At the PBEsol level, FeAu (space group P4/mmm) shows a B<sub>0</sub> of 175 GPa. At the PBEsol level, NbMo<sub>6</sub> (space group R-3m) ((0001) plane strained biaxially by +1.2%) shows an average volume per atom of 15.8 Å³ per atom. At the PET-OMat-S (machine-learned potential) level, La<sub>2</sub>PdNiBi<sub>2</sub> (space group P-6m2) shows an average volume per atom of 26.2 Å³ per atom. According to HSE06, Pb<sub>3</sub>Cd<sub>2</sub>S<sub>5</sub> (space group I4/mmm) ((100) plane strained biaxially by -0.75%) has a cell parameter along the c axis of 28.12 Å, a density ρ of 6.945 g cm⁻³, an average nearest-neighbour interatomic distance of 2.698 Å, a distance from cadmium to the closest atom in its first coordination shell of 2.557 Å, a largest Cd–ligand distance in the first coordination shell of 2.927 Å and a lattice strain perpendicular to the (100) planes of 0.642 %.